Simulation summary

Formula	Case	Theory	Remark	Result
clean Ru(0001)	reaction Mo(C6H6)2 → C12H11Mo* + H* (by C-H scission), surface cell area 1.01 nm², p = 10 Pa	transition-state theory on optB88-vdW//r²SCAN+rVV10	r2SCAN+rVV10 missed its lab check on sticking probabilities; a structure isn't fully relaxed; crowded by its periodic images	log10 of the reaction probability per collision (250 °C) 0.0
SiH₂I₂ + SiH₄ → SiH₃SiHI₂ + H₂ (silylation, gas phase)	-	transition-state theory with Eckart tunneling on ωB97M-V//ωB97X-D3(BJ)	not checked against measurements	log10 of the reaction probability per collision (100 °C, high-pressure limit) -41.6; log10 of the reaction probability per collision (200 °C, high-pressure limit) -33.7; log10 of the reaction probability per collision (300 °C, high-pressure limit) -28.5; log10 of the reaction probability per collision (400 °C, high-pressure limit) -24.8
oxidative addition MoCl₄(g) + H₂O(g) → MoH(OH)Cl₄(g)	-	transition-state theory with Eckart tunneling on ωB97M-V//ωB97X-D3(BJ)	this method missed its lab check on rates; needs a change of spin, so may be far slower; may be far slower at low pressure	log10 of the reaction probability per collision (100 °C, singlet path, high-pressure limit) -35.5; log10 of the reaction probability per collision (200 °C, singlet path, high-pressure limit) -29.0; log10 of the reaction probability per collision (300 °C, singlet path, high-pressure limit) -24.7; log10 of the reaction probability per collision (400 °C, singlet path, high-pressure limit) -21.6
Ru(0001) surface covered by disordered RuO₂ with 3.8 OH/nm² (Ru native-oxide model)	reaction OH* + aniline → NHPh* + H2O, surface cell area 1.57 nm², p = 10 Pa	transition-state theory on optB88-vdW//r²SCAN+rVV10	r2SCAN+rVV10 missed its lab check on sticking probabilities; a lower path may exist; its electronic state is in doubt; no saddle was found; one patch of a glass that a learned potential made	log10 of the reaction probability per collision (250 °C) -1.3
gas-phase ligand exchange Ir(acac)(CO)2 + SiH3N(CH3)2 → Ir(N(CH3)2)(CO)2 + SiH3OC(CH3)(CHC(CH3)(O))	acac: acetylacetonate	transition-state theory with Eckart tunneling on ωB97M-V//ωB97X-D3(BJ)	not checked against measurements; a far lower saddle may exist	log10 of the reaction probability per collision (100 °C, high-pressure limit) -18.2; log10 of the reaction probability per collision (200 °C, high-pressure limit) -15.4; log10 of the reaction probability per collision (300 °C, high-pressure limit) -13.8; log10 of the reaction probability per collision (400 °C, high-pressure limit) -12.8
the gas-phase ligand exchange SiBr4 + AlH3 → SiHBr3 + AlH2Br	-	transition-state theory with Eckart tunneling on ωB97M-V//ωB97X-D3(BJ)	not checked against measurements; overstated, as the saddle lies below the reactants	log10 of the reaction probability per collision (100 °C, high-pressure limit) -5.3; log10 of the reaction probability per collision (200 °C, high-pressure limit) -5.1; log10 of the reaction probability per collision (300 °C, high-pressure limit) -4.9; log10 of the reaction probability per collision (400 °C, high-pressure limit) -4.8
clean (100)-oriented TiN surface	reaction [C6H13S]* + MoO2Cl2 → Cl* + [C6H13S]MoO2Cl at a full inhibitor layer of hexanethiol (bound by HexSH → C6H13S* + ½ H2; 5.6 per nm²), surface cell area 1.78 nm², p = 10 Pa	transition-state theory on r²SCAN+rVV10	not checked against measurements; from a constrained structure, not a true saddle; the top may be a constrained point on the way into the layer; with estimated vibrations	log10 of the reaction probability per collision (400 °C) -17.3
hydroxylated monoclinic ZrO₂(1̄11) facet bearing 4.5 bridging OH groups per square nanometer	reaction O-H* + HfCl4 → O-HfCl3* + HCl at a full inhibitor layer of aniline (bound by aniline + OH* → C6H6N* + H2O; 2.3 per nm²), surface cell area 1.33 nm², p = 10 Pa	transition-state theory on rev-vdW-DF2//r²SCAN+rVV10	not checked against measurements; an unconfirmed saddle; with estimated vibrations	log10 of the reaction probability per collision (250 °C) 0.0